{"formula": "TiNbNiAl5", "sg": "P2", "xc": "r²SCAN", "average DOS within approximately ±0.2 eV of the Fermi level [states/eV per atom]": 0.648}
{"formula": "Hf₆NiGa₂ intermetallic", "sg": "P6̄2m, No. 189", "case": "-1.5% uniaxial strain along [0001], other dimensions held", "xc": "PBEsol", "average DOS within approximately ±0.2 eV of the Fermi level [states/eV per atom]": 1.004, "stress along the uniaxial loading direction (positive for tension) [GPa]": -3.258}